Computed values

Within r2SCAN, against HSE06's band edges, a substitutional Pd impurity at the Ge site (PdGe) in pyrite-type GeN2 is found to have an acceptor ionization energy of 2.42 eV and an ionisation energy of the defect's deepest level with respect to the closer band edge of 1.44 eV.

Within r2SCAN+rVV10, against HSE06's band edges, a substitutional K impurity at the Cd site (KCd) in CdZn2Se3 (space group Cc) is found to have an acceptor ionization energy of 0.58 eV and an ionisation energy of the defect's deepest level with respect to the closer band edge of 0.58 eV.

A substitutional vanadium impurity at the Si site in Ag2SiSe3 (space group Cmc2_1) was studied in r2SCAN+rVV10, against HSE06's band edges, where its acceptor ionization energy equals 1.00 eV, its ionisation energy of the defect's deepest level with respect to the closer band edge equals 0.49 eV, its defect emission peak energy equals 0.81 eV and its defect capture barrier Eb (classical) equals 0.90 eV.

A substitutional Na impurity at the Ca site (NaCa) in Ca3Si2P4 (space group P2_1/c) was studied in a hydrogen-like model (on r2SCAN's band mass) (remark: a hydrogen-like estimate), where its acceptor ionization energy equals 0.05 eV and its ionisation energy of the defect's deepest level with respect to the closer band edge equals 0.05 eV.